DFT results

chalcopyrite GaAgSe2, Zr atom occupying an Ag lattice site, 1 in every 8 substituted
functional: HSE
remark: doubtful: the moment doesn't fit the electron count, so bands are partly filled on this k-mesh
calculated widest gap in the density of states around E_F: 0.994 eV
calculated energy separation between the highest filled and lowest empty states: 0.000 eV
net spin magnetic moment per cell: 2.5 μB
largest atomic spin magnetic moment: 1.096 μB
measured: undoped GaAgSe2 (chalcopyrite, I-42d): band gap = 1.8 eV (298 K, direct)

monoclinic CdSr2TeO6 (C2/m), (010) face, 11.5 Å thin film
functional: r²SCAN
electron affinity (EA): 4.4 eV